In experiments on unstrained MnAlGe (Cu2Sb type, P4/nmm), the saturation moment per atom is 0.567 μB (spontaneous moment). When Cu2Sb-type MnAlGe in P4/nmm, tetragonal ((001) biaxial strain, ε = -2.25%) is calculated with GGA-PBEsol, the net moment is 0.63 μB per atom.
We ran r2SCAN meta-GGA on Mg5Co6Al in Immm, orthorhombic and found that its net moment is 0.69 μB per atom.
We ran TPSS on CaMgCo2Si2 in P-3m1, trigonal (at a pressure of 9 GPa) and found that its net moment is 0.14 μB per atom.
When MnFe5CoGe in P2/m, monoclinic (+3% equibiaxial strain in (100), other strain components zero) is calculated with HSE06 hybrid DFT, the net moment is 2.55 μB per atom.
We ran DFT-LDA on Co2WAl2 in I4/mmm, tetragonal and found that its net moment is 0.21 μB per atom.
When MnPd5Co6 in Cmmm is calculated with HSE06 hybrid DFT, the net moment is 1.51 μB per atom.
When Co3Al4 in I4/mmm, tetragonal (+1.5% equibiaxial strain in (001), other strain components zero) is calculated with rVV10, the net moment is 0.39 μB per atom.
In the lab, CoNi (Fm-3m) at ambient pressure shows a saturation moment per atom of 1.2 μB (extrapolated to 0 K and infinite field, magnetic induction). We ran DFT-LDA on CoNi in Pmma, orthorhombic (at a pressure of 20 GPa) and found that its net moment is 1.11 μB per atom.
We ran HSE06 hybrid DFT on Fe5Pt4Ni in P4/mmm (-1.5% uniaxial strain along [001]) and found that its net moment is 1.92 μB per atom.
When La6GdSe8 in Fm-3m, cubic is calculated with r2SCAN meta-GGA, the net moment is 0.48 μB per atom.
When CeGaO3 in R-3c, rhombohedral is calculated with GGA-PBEsol, the net moment is 0.20 μB per atom.
We ran GGA-PBEsol on Ti5WCu4 in P4/mmm and found that its net moment is 0.26 μB per atom.
When Co10NiPtAl4 in Imm2, orthorhombic (-4.5% [100] uniaxial strain) is calculated with WC, the net moment is 0.80 μB per atom.
We ran HSE06 hybrid DFT on LaCoAs in I41md, tetragonal (constrained to the LaPtAs lattice) and found that its net moment is 0.33 μB per atom.
We ran PBEsol+SOC on FeMnS3 in P21/m, monoclinic and found that its net moment is 0.67 μB per atom.
We ran HSE06 hybrid DFT on Ti2I5Br in Cm and found that its net moment is 0.25 μB per atom.
When VMnIrNi in Pmmm, orthorhombic is calculated with DFT-LDA, the net moment is 0.23 μB per atom.
We ran HISS on MnCoF6 in R-3, rhombohedral and found that its net moment is 0.00 μB per atom.
When MnFe3Si4 in R3, rhombohedral ((0001) biaxial strain, ε = -0.8%) is calculated with r2SCAN meta-GGA, the net moment is 0.64 μB per atom.
When ErCoC in P42/mmc, tetragonal (+0.8% [100] uniaxial strain) is calculated with r2SCAN meta-GGA (remark: doubtful: the cells may be in different spin or electronic states, so their differences needn't come from the stated change), the net moment is 1.33 μB per atom.
When UCoP2 in P4/nmm, tetragonal is calculated with DFT-LDA, the net moment is 0.10 μB per atom.
We ran HSEsol on Bi2RuAlO6 in R-3, rhombohedral and found that its net moment is 0.10 μB per atom.
We ran PBEsol+SOC on VHf3S4Te4 in P3m1, trigonal and found that its net moment is 0.10 μB per atom.
When TiMnAs in P-62m, hexagonal (ferromagnetic alignment) is calculated with AM05, the net moment is 0.13 μB per atom.